Simulation summary

compound	symmetry	case	theory	remark	result	measured
B2 MnNi (110)	-	-	r2SCAN	-	adsorption energy of H$_{2}$O calculated with the r²SCAN functional -0.57 eV; adsorption energy of NH$_{3}$ calculated with the r²SCAN functional -0.83 eV; H$_{2}$O adsorption energy minus NH$_{3}$ adsorption energy with the r2SCAN meta-GGA functional 0.258 eV	-
Cu(SCN)$_{2}$ (001)	P-1	-	the study of adsorption in HSE06+D4 (starting from r2SCAN+rVV10's structures)	-	ΔE$_{ads}$(CO) at the HSE06-D4 level -0.13 eV	-
full-Heusler ScAu$_{2}$Al (331)	-	-	r2SCAN+rVV10	-	work function 4.38 eV	-
Y$_{2}$AlSi$_{2}$	Immm	-	PBEsol	-	net magnetization 0.00 μB/atom	-
NH4NO3	P-421m	-	r2SCAN+rVV10	-	formation energy -0.56 eV atom⁻¹	formation enthalpy -363 kJ/mol (II, 291 K)
LaZr5N4	C2/m	(11-2) surface	r2SCAN	-	work function 2.81 eV	-
LaZrN2	R-3m	-	r2SCAN+rVV10, for its lowest face	-	specific surface energy 1.30 J/m2; work function Φ 1.76 eV	-
PbFCl-type LaSeF (001)	P4/nmm	-	r2SCAN	-	surface energy γ 0.45 J/m2	-
Ag$_{2}$ZnSiS$_{4}$ (010)	Pc	-	r2SCAN	on (010), next to S and Zn	activation barrier E$_{a}$ for dissociative adsorption of H$_{2}$(g) calculated with the r2SCAN functional 1.263 eV; adsorption energy ΔE$_{ads}$ of H$_{2}$ dissociated into neighboring fragments, calculated with r2SCAN 0.81 eV; TS energy for H$_{2}$ bond scission calculated with the r2SCAN meta-GGA 1.26 eV	-
paramontroseite VO2	Pnma	neutral O vacancy, O-rich	r2SCAN	-	energy of formation 2.75 eV	-
ScRu2	P63/mmc	(11-22) surface	r2SCAN+rVV10	-	work function 4.19 eV	-
LiSiF$_{5}$	P-1	-	r2SCAN+rVV10	-	net magnetization 0.00 μB/atom	-
K$_{7}$TlCa$_{8}$Bi$_{8}$Cl$_{48}$	P-3	-	HSEsol	-	ρ$_{calc}$ 3.00 g/cm^3; formation energy ΔE$_{cp}$ relative to the most competing phases 0 meV/atom	-
MnCo$_{3}$	Pm-3m	-	r2SCAN	-	formation energy 0.03 eV atom⁻¹	-
CaMg8Hg15Cd8S32	I-4	(110) surface	r2SCAN	-	surface energy γ 0.40 J/m2	-
Sc$_{2}$NiAg	P4/mmm	-	r2SCAN	-	transport spin polarization (negative if minority spins dominate) 0.00 %; minimum plasma frequency over all directions 5.39 eV; intraband plasma frequency maximised over crystal directions 5.46 eV; ρ × λ 9.2 10⁻¹⁶ Ω m²; resistivity–mean free path product along the most favorable axis 9.2 10⁻¹⁶ Ω m²; product of bulk resistivity and mean free path along the least favourable axis 9.2 10⁻¹⁶ Ω m²	-